{"compound": "AuAl2 (purple plague)", "space_group": "Fm-3m, #225", "system": "tungsten diffusion via vacancies, Al-site substitutional–vacancy pair, vacancy also on the Al site", "method": "r2SCAN", "QB(W, TS) from Bader charge analysis [e]": 0.45, "local magnetic moment on W in the transition state [Bohr magnetons]": 1.59, "relaxation volume at the saddle point [Å³]": 0.7, "d_min(W-Au) at the TS [angstrom]": 2.58, "d_min(W-Al) at the TS [angstrom]": 2.77}
{"compound": "excess W atom in non-crystalline GeSe", "system": "charge state 0, averaged over cells", "method": "r2SCAN", "remark": "a learned potential made the glass", "Bader net charge qB of W at the initial site of the migration path [e]": 0.92, "total magnetisation at the starting point of the migration path [Bohr magnetons]": 1, "nearest-neighbor distance of W in the initial state of migration [angstrom]": 2.48, "E_strain(IS) of the amorphous host, migration [eV]": 2.85}